Calculated properties

| Crystal | Symmetry | Case | Functional | Remark | IP [eV] |
|---|---|---|---|---|---|
| rhombohedral ordered Sn₀.₂₅Ge₀.₇₅ (112̄0) surface | R3m | H-terminated 6.3 Å slab | LDA | - | 4.66 |
| orthorhombic MgVO₃ (110) surface | Cmcm | d_slab = 9.3 Å | HSE06 | - | 5.79 |
| tetragonal ordered CdSe₀.₈Te₀.₂ (100) surface | I4̄ | d_slab = 14.6 Å | r2SCAN | - | 5.74 |
| monoclinic Pb₃S₂Se (010) surface | P2₁/m | d_slab = 12.0 Å | r2SCAN+rVV10 | - | 4.62 |
| CaBi₂S₄ | - | two-dimensional structure | HISS | - | 7.33 |
| hexagonal Ba₂AuCuAs₂ (112̄0) surface | P6̄m2 | d_slab = 4.4 Å | r2SCAN | - | 3.09 |
| MgZnTe2 | Pnma | (001) surface, 11.5 Å film | HSE06 | - | 5.39 |
| InHBr | C2/m | (001) surface, 4.5 Å film | rev-vdW-DF2 | - | 5.63 |
| orthorhombic thallium triiodide (TlI₃) | Pnma | (001)-oriented surface, d_slab = 4.8 Å | PBEsol | - | 5.98 |
| orthorhombic ordered In₀.₂Al₀.₈P₀.₄As₀.₆ (100) surface | Imm2 | d_slab = 8.0 Å | TASK | - | 5.45 |
| monoclinic Ba₄SbBr₅ (010) surface | C2/m | d_slab = 9.8 Å | r2SCAN | - | 4.07 |
| Mg2Sc2MnS6 | - | (110) film, about 10 Å thick (on the ordered crystal's own axes), with Te for the outermost S | r2SCAN | - | 5.61 |
| orthorhombic Zn₃STe₂ (010) surface | Imm2 | d_slab = 12.4 Å | HISS | - | 6.01 |
| monoclinic ordered AgBS₀.₅Se₁.₅ (100) surface | C2 | d_slab = 13.5 Å | PBEsol+D3(BJ) | - | 5.66 |
| trigonal tin(II) bromide (SnBr₂) | P3̄m1 | two-dimensional structure, 1 monolayer | HSEsol | - | 7.05 |
| orthorhombic YbCeSe₃ (100) surface | Cmcm | d_slab = 4.0 Å | PBEsol | doubtful: the smearing may have much effect on the result | 5.11 |
| ordered Hf₀.₆Zr₀.₄S₁.₆Te₀.₄ | - | two-dimensional structure | r2SCAN | - | 5.35 |
| BiVO4 | C2 | (100) surface, 9.5 Å film | r2SCAN | - | 7.62 |
| GeP | R-3m | sheet, 2 layers | LDA | - | 5.11 |
| trigonal BaGeOsO₆ (112̄0) surface | P312 | d_slab = 5.2 Å | HSE06 | - | 6.74 |
| AcFI2 | - | sheet | HISS | - | 7.76 |
| ZnO2 | Pa-3 | (110) surface, 6.9 Å film | r2SCAN | - | 5.92 |
| tetragonal Fr₄OCl₂ (100) surface | I4/mmm | d_slab = 14.5 Å | N12 | - | 1.81 |
| monoclinic ordered In₀.₂Al₀.₈P₀.₂As₀.₈ (010) surface | Cm | d_slab = 4.0 Å | LDA | - | 5.73 |
| Sn5S6Se4 | - | N substituting for S (site 2 of 3) in a sheet, 1 in 12 | HSE12 | doubtful | 6.85 |
| tetragonal Sc₂InN₃ (100) surface | P4/nmm | d_slab = 6.4 Å | MS-B86bl | - | 3.34 |
| orthorhombic SrScAgSeTe₂ (110) surface | Cmcm | d_slab = 8.1 Å | r2SCAN | - | 5.06 |
| tetragonal CsNaHgTe₂ (100) surface | I4̄m2 | d_slab = 4.8 Å | PBEsol | - | 4.08 |
| trigonal TlCdAsBr₆ (112̄0) surface | P312 | d_slab = 10.4 Å | HSE06 | - | 7.10 |
| CdHg2S3 | Imm2 | (100) surface, 12.4 Å film | r2SCAN+rVV10 | - | 5.94 |
| NaCuF3 | Pnma | (100) surface, 11.1 Å film | TASK | - | 6.37 |
| YAlCO | P63mc | (11-20) surface, 6.9 Å film | N12-SX | - | 3.70 |